| Formula | Space group | Case | Functional | Result |
|---|---|---|---|---|
| Ta4Os2NiPdSn4 | I-4 | +1.5% biaxial strain in the (001) plane | PET-OMat-S+D3(BJ) (machine-learned potential) | cell volume per atom 19.6 Å^3/atom |
| Co4NiVS8 | R3m, No. 160 | - | PBEsol+DMFT | largest paramagnetic-state d-shell local moment at long times 0.973 Bohr magnetons; largest instantaneous d-shell magnetic moment 1.772 Bohr magnetons; effective mass enhancement 1.831 |
| MgTaCo2 | Fm-3m, No. 225 | - | r²SCAN | cell volume per atom 13.5 Å^3/atom |
| Sr2NiAuAl4 | Amm2 | -3% biaxial strain in the (001) plane, other dimensions held | GGA-PBEsol | near-Fermi-level density of states (DOS, window half-width ≈ 0.2 eV) 0.478 states/eV per atom; half-trace of the in-plane stress tensor (compression negative) -5.953 GPa |